DFT results

| compound | symmetry | system | method | theoretical band gap [eV] |
|---|---|---|---|---|
| SrCaAgBi | F4̄3m, #216 | fixed SrCaAgSb cell | HSE06 | 0.20 |
| IrPt | P4/mmm | - | LDA | 0.00 |